DFT results

We ran r2SCAN on AlAuV6 in Pm-3, no. 200 and found that its mean Bader atomic volume of vanadium is 12.7 Å³, its mean Bader atomic volume of gold is 22.6 Å³ and its mean Bader atomic volume of aluminum is 15.3 Å³.